DFT results

Task: estimate the LAK result for V$_{7}$Rh (space group I4/mmm, No. 139) (remark: doubtful: it includes the strain energy of another functional's geometry).
Answer: formation energy -0.18 eV atom⁻¹

Q: What does MEAM (force field) give for Co4Pd (space group I4/mmm) (-1.5% biaxial strain in the (100) plane)?
A: The energy difference ΔE with respect to the unstrained lattice is 6.540 meV/atom and the average in-plane stress (tensile positive) is -5.962 GPa.

Q: What does vdW-DF-C09 give for InAlS2 (space group C2/c)?
A: The volume per atom is 22.6 Å3/atom.

Q: What does DFT (r2SCAN) give for BaMgF4 (space group Cmcm) (+3% uniaxial strain along [010], other dimensions held)?
A: The energy difference ΔE with respect to the unstrained lattice is 2.236 meV/atom and the σ (uniaxial, tension positive) is 2.307 GPa.

Task: estimate the SevenNet-l3i5 (machine-learned potential) result for MgMnMo$_{2}$O$_{8}$ (space group P2, No. 3) (-0.5% (010) biaxial strain).
Answer: volume per atom 11.6 Å3/atom

Q: What does DFT (r2SCAN) give for CaRhN (space group P42/mmc)?
A: The formation energy is -0.74 eV atom⁻¹.

Task: estimate the DFT-PBEsol result for IrCu$_{6}$ (space group C2/m, No. 12).
Answer: volume per atom 11.8 Å3/atom

Task: estimate the PET-OMat-S (machine-learned potential) result for La$_{6}$P$_{3}$As$_{2}$Bi (space group C2/m, No. 12) (remark: without LO-TO splitting).
Answer: highest Γ-point phonon frequency 229 cm⁻¹